Computed values

| Crystal | Space group | Case | Theory | Remark | Energy of the lowest plasmon for the best-conducting or the mean polarisation [eV] |
|---|---|---|---|---|---|
| MgZr$_2$CF$_4$ | P-3m1 | wavelength: 1550, thickness: 10 | PBEsol, for the best-conducting or the mean polarisation | - | 2.49 |
| SrNi2Ge2 | I4/mmm | wavelength: 532, thickness: 10 | PBEsol, for the best-conducting or the mean polarisation | - | 13.83 |
| AgS | P6$_3$/mmc | - | r²SCAN, for the best-conducting or the mean polarisation | - | 1.66 |
| YB6 | Pm-3m | - | r²SCAN, for the best-conducting or the mean polarisation | - | 1.90 |
| SrMg$_2$Au | Cmcm | - | r²SCAN, for the best-conducting or the mean polarisation | - | 8.71 |
| BaZn$_5$ | P6/mmm | - | r²SCAN, for the best-conducting or the mean polarisation | - | 10.85 |
| Zr$_4$C$_2$S$_3$ | R3m | - | r²SCAN, for the best-conducting or the mean polarisation | - | 0.72 |
| Chevrel phase LuMo$_6$S$_8$ | - | - | r²SCAN, for the best-conducting or the mean polarisation | above a zero of ε1 at 0.55 eV that is too damped to count | 21.90 |
| Sr$_2$ScPd$_7$P$_3$ | I-4m2 | - | r²SCAN, for the best-conducting or the mean polarisation | above a zero of ε1 at 0.99 eV that is too damped to count | 13.10 |
| AcSbTe | P4/nmm | wavelength: 633, thickness: 10 | r²SCAN+rVV10, for the best-conducting or the mean polarisation | - | 13.02 |
| BaIr | P63/mmc | wavelength: 633, thickness: 10 | r²SCAN+rVV10, for the best-conducting or the mean polarisation | - | 8.93 |
| CsCl-type SrCd | - | - | r²SCAN, for the best-conducting or the mean polarisation | - | 8.49 |